Formula; Symmetry; System; Functional; Result
PdSiSe; Pca2₁; Hᵢ defect; the study of a defect (r2SCAN+rVV10, against HSE06's band edges); formation energy of the defect with the Fermi level at mid-gap, under growth conditions that favour it 1.07 eV
TlNi₂GeO₃(AsO₄); R3̄; -; r2SCAN+U; formation energy from the elements -1.5 eV atom⁻¹